Computed values

With DFT (PBE), we obtain for bismuth replacing germanium in rhombohedral ZnIn2GeO6 (space group R-3, #148) (1-in-4 replacement) a lattice constant a of 5.477 Å, a lattice constant c of 14.23 Å, a mean distance from the doped site to its 6 nearest neighbours of 2.203 Å and a change in volume per atom of 6.109 %.
Calculations on arsenic replacing tellurium (site 1 of 2) in trigonal Pt3Se4Te2 (space group P3m1, #156) (1-in-8 replacement) with PBE+D3(BJ) yield a lattice constant a of 3.860 Å, a lattice constant c of 14.56 Å, a mean distance from the doped site to its 3 nearest neighbours of 2.524 Å and a change in volume per atom of -1.048 %.
Calculations on trigonal NbSn2S4Se2 (space group P3m1, #156) with PBE+D3(BJ) yield a lattice constant a of 3.608 Å and a lattice constant c of 17.57 Å.
Calculations on Si substituting for Al (5-fold site) in LaAgAl3 (space group I4mm) (1 in 27) with r2SCAN meta-GGA yield a lattice constant a of 4.355 Å, a lattice constant c of 11.06 Å, a mean distance from the doped site to its 5 nearest neighbours of 2.619 Å and a change in volume per atom of -0.522 %.